* Np2AsTe [R-3m]: PBE largest site-resolved magnetic moment 3.69 μB, magnetization 0.00 T, magnitude of the spin polarization at the Fermi level 0.0 %, energy of the lowest non-ferromagnetic order relative to the ferromagnetic state -4 meV per magnetic atom
* ReVCl6 [P-31m]: r2SCAN+U largest site-resolved magnetic moment 2.26 μB, magnetization 0.00 T, energy of the lowest non-ferromagnetic order relative to the ferromagnetic state -160 meV per magnetic atom
* SnZnNi6 [P-6m2]: r2SCAN largest site-resolved magnetic moment 0.34 μB, magnitude of the spin polarization at the Fermi level 66 %
* Mn2As2O7 [P-31m]: r2SCAN largest site-resolved magnetic moment 4.17 μB, magnetization 0.00 T, energy of the lowest non-ferromagnetic order relative to the ferromagnetic state -86 meV per magnetic atom
* VNi2Si [Fm-3m]: r2SCAN (remark: the magnetic order is undecided) largest site-resolved magnetic moment 0.55 μB, magnetization 0.00 T, magnitude of the spin polarization at the Fermi level 0.0 %, energy of the lowest non-ferromagnetic order relative to the ferromagnetic state -2 meV per magnetic atom
* ordered K0.5Li0.5FeO2 [P21]: r2SCAN largest site-resolved magnetic moment 3.52 μB, magnetization 0.00 T, energy of the lowest non-ferromagnetic order relative to the ferromagnetic state -423 meV per magnetic atom
* PtUAs [P63/mmc]: r2SCAN (remark: the magnetic order is undecided) largest site-resolved magnetic moment 2.60 μB, magnetization 0.55 T, magnitude of the spin polarization at the Fermi level 85 %, energy of the lowest non-ferromagnetic order relative to the ferromagnetic state 3.5 meV per magnetic atom
* OsCsO4 [I41/a]: r2SCAN largest site-resolved magnetic moment 0.30 μB, magnetization 0.00 T, energy of the lowest non-ferromagnetic order relative to the ferromagnetic state -2 meV per magnetic atom
* UIrGe [P-62m]: r2SCAN largest site-resolved magnetic moment 2.04 μB, magnetization 0.45 T, magnitude of the spin polarization at the Fermi level 76 %, energy of the lowest non-ferromagnetic order relative to the ferromagnetic state 15 meV per magnetic atom; vs experiment: UIrGe (TiNiSi type, Pnma): ordered moment = 0.36 μB (single crystal, for U, 1.8 K, neutron diffraction)
* MoKrI3 [P-31m]: r2SCAN+rVV10 largest site-resolved magnetic moment 2.28 μB, magnetization 0.00 T, energy of the lowest non-ferromagnetic order relative to the ferromagnetic state -10 meV per magnetic atom
* CoNaF3 [R-3c]: r2SCAN+U largest site-resolved magnetic moment 2.63 μB, magnetization 0.00 T, energy of the lowest non-ferromagnetic order relative to the ferromagnetic state -31 meV per magnetic atom; vs experiment: CoNaF3 (Pnma): ordered moment = 3.4 μB (for Co, 4.2 K)
* CuNiMn2As2 [P-62m]: r2SCAN largest site-resolved magnetic moment 3.94 μB, magnetization 0.00 T, magnitude of the spin polarization at the Fermi level 0.0 %, energy of the lowest non-ferromagnetic order relative to the ferromagnetic state -113 meV per magnetic atom